| crystal | system | functional | remark | charge state with minimum formation energy at the GaN VBM [e] | equilibrium charge state with E$_F$ at the conduction band edge of GaN [e] |
|---|---|---|---|---|---|
| Se atom replacing the N of an N dangling bond backed by two Si, near the Si$_3$N$_4$ interface on polar GaN faces | 5.4 Å into the amorphous Si3N4 from interface 1, the Ga face, (0001), of GaN against Si3N4 | HSE06 | one site in one model; shallow levels aren't counted; the defect moves or rebonds away from this site | 2 | 0.00 |
| missing aluminum atom near the interface of Al$_{0.25}$Ga$_{0.75}$N coherently grown on GaN(0001) | 4.2 Å into the Al0.25Ga0.75N from interface 1, the Ga face, (0001), of GaN against Al0.25Ga0.75N, at a site bonded to 4 N | TASK | one site in one model; shallow levels aren't counted; the defect moves or rebonds away from this site | 3 | -3 |
| vacant O site near the boundary between Al$_2$SiO$_5$ and GaN(0001) | 2.5 Å into the amorphous Al2SiO5 from interface 2, the N face, (000-1), of GaN against Al2SiO5, at a site bonded to 1 Al + 1 Si | HISS | one site in one model; shallow levels aren't counted; a nearby site is lower; a lower state of another sort isn't counted; a lower structure may be missing | 2 | 0.00 |
| V_N + H near the SiO$_2$/GaN(1$\bar{1}$00) interface | 0.5 Å into the GaN from interface 1 | HSE06 | one site in one model; shallow levels aren't counted; the passivant doesn't stay bonded at the defect; includes a wider rearrangement of the stack; its depth differs with its charge | 4 | 0.00 |